Task: estimate the HSE06 hybrid DFT result for a bismuth substitutional on titanium (Bi_Ti) in anatase titanium(IV) oxide (charge 0, spin 1/2, about D2d symmetry, nucleus: Ti with 6 O at 1.93 to 1.97 Å, 3.17 Å from the atom with the most spin, mean of 4 alike) (remark: this charge is never the stable one).
Answer: isotropic part of the ⁴⁷Ti hyperfine tensor 2.28 MHz, A_dip(⁴⁷Ti) (A∥ = A_iso + 2A_dip) 0.32 MHz, quadrupole coupling constant eQV_zz/h for titanium-47 15.4 MHz, quadrupolar asymmetry parameter η_Q 0.60, spin density integrated over the atom's Voronoi cell 0.012 electrons and integrated p spin density inside the atomic PAW sphere -0.001 electrons

Q: What does DD-PBE0 on HSE06 geometries give for a cobalt substitutional on titanium (Co_Ti) in tetragonal strontium titanium trioxide (charge -1, spin 2, about C1 symmetry, nucleus: Ti with 6 O at 1.87 to 2.04 Å, 3.88 Å from the atom with the most spin) (remark: hardly checked against measurements for such a metal; the ground state is unsure; some of the distortion may be the host's own)?
A: The isotropic part of the ⁴⁷Ti hyperfine tensor is -1.67 MHz and the A_dip(⁴⁷Ti) (A∥ = A_iso + 2A_dip) is -0.30 MHz.